Simulation summary

We ran HISS on Ba₂MgCdAu₄Zn₄ [C2/m, No. 12] and found that its DOS near EF (about ±0.4 eV) is 0.370 states/eV per atom.
When V₅Mo [P-3m1, No. 164] ((0001) biaxial strain, ε = +1.2%) is calculated with HISS (remark: doubtful: it relaxed to a cell whose proportions differ from the given one's by over 8%), the DOS near EF (about ±0.2 eV) is 0.880 states/eV per atom, the energy relative to the unstrained structure is 1.420 meV/atom and the avg. in-plane stress (+ = tension) is 1.623 GPa.
We ran MACE-MPA-0 (machine-learned potential) on BaNi₃Li₂ [P6/mmm, No. 191] and found that its E_f is 0.1 eV atom⁻¹.
We ran r2SCAN on Co2N [Pnnm] (+5.4% shear strain between [010] and [100]) and found that its DOS near EF (about ±0.2 eV) is 0.792 states/eV per atom, its energy relative to the unstrained structure is 12.34 meV/atom and its shear stress component is 8.256 GPa.
When HfZrN2O [I4mm] (+1.5% uniaxial strain along [110]) is calculated with HSE06, the calculated bandgap is 2.5 eV.
When CaAl₂ZrO₆ [R3, No. 146] is calculated with HSE06, the calculated bandgap is 6.1 eV.
When CrAg₃Se₄ [P-43m, No. 215] is calculated with PET-OMat-S (machine-learned potential), the Hill shear modulus is 6.22 GPa, the isotropic Young's modulus in the Voigt–Reuss–Hill (VRH) scheme is 16.85 GPa, the elastic stiffness constant C11 is 31.73 GPa, the elastic stiffness constant C12 is 13.01 GPa, the elastic stiffness constant C44 is 4.71 GPa and the Poisson's ratio νH in the Hill approximation is 0.354.
We ran r2SCAN on PtSe [P4₂/mmc, No. 131] and found that its a is 3.670 angstrom, its cell parameter along the c axis is 6.433 angstrom, its density is 10.50 g/cm3, its mean distance to the closest neighbouring atom is 2.440 angstrom and its mean Se–neighbor distance (4 nearest neighbors) is 2.440 angstrom.
We ran MVS on CsLiZrF₆ [P312, No. 149] and found that its harmonic average of the effective mass of holes over crystal directions is 2.625 m_e.
We ran HSE06 on In4Se5S [Pm] and found that its mean atomic volume is 28 Å3/atom.
We ran HSE06 on KGaGeS4 [I-4] and found that its effective mass of electrons is 0.50 m_e.
When Ti₃NbMoSi₃ [P4mm, No. 99] is calculated with SevenNet-l3i5 (machine-learned potential), the elastic stiffness constant C44 is 76.41 GPa and the Poisson's ratio νH in the Hill approximation is 0.369.
When CdScGaSe₂Te₂ [C2, No. 5] is calculated with PBEsol, the effective mass of electrons is 0.57 m_e.
When Ga₂In₂As₂PSb [P2, No. 3] is calculated with SevenNet-l3i5 (machine-learned potential), the mean atomic volume is 27 Å3/atom.
When AuSn [Pm-3m, No. 221] is calculated with PBEsol, the E_f is -0.1 eV atom⁻¹. In the lab, AuSn (hexagonal, P63/mmc) shows a formation enthalpy of -30.5 kJ/mol (298 K).
We ran PBEsol on Mg₂HgZn₃S₆ [P3m1, No. 156] and found that its mean atomic volume is 21 Å3/atom.
When MoPtNi₂ [I4/mmm, No. 139] is calculated with PET-OMat-S (machine-learned potential), the mean atomic volume is 13 Å3/atom.
When CoSnSi [F-43m] is calculated with PBEsol+DMFT, the largest persistent d-electron local moment in the paramagnet is 0.037 Bohr magnetons, the largest instantaneous d-shell moment m_inst is 1.308 Bohr magnetons and the effective mass enhancement is 1.173.
When AgMn₂InTe₄ [I-42m, No. 121] ((001) biaxial strain, ε = +1.5%) is calculated with MACE-MPA-0+D3(BJ) (machine-learned potential), the mean atomic volume is 32 Å3/atom.
We ran r2SCAN on HgBeS₂ [Cm, No. 8] and found that its lowest zone-center optical phonon frequency (negative if imaginary) is 21.45 cm⁻¹.
When Ni₃SnN [Pm-3m, No. 221] is calculated with HSEsol, the DOS near EF (about ±0.4 eV) is 0.338 states/eV per atom and the Γ-point frequency of the computational cell's topmost phonon branch is 588.0 cm⁻¹.
When ScY₂LuO₆ [P3m1, No. 156] is calculated with PBEsol, the incompressibility is 156 GPa.
When TiAgB [Cmcm, No. 63] ((100) biaxial strain, ε = +1.2%) is calculated with r2SCAN, the a is 3.301 angstrom, the b-axis length is 14.96 angstrom, the cell parameter along the c axis is 3.096 angstrom, the density is 7.237 g/cm3, the mean distance to the closest neighbouring atom is 2.193 angstrom and the distance from boron to the closest atom in its first coordination shell is 1.775 angstrom.
We ran BEEF-vdW on B19 MoRh (uniaxial strain ε = +2.4% along [010]) (remark: doubtful) and found that its energy relative to the unstrained structure is 10.13 meV/atom.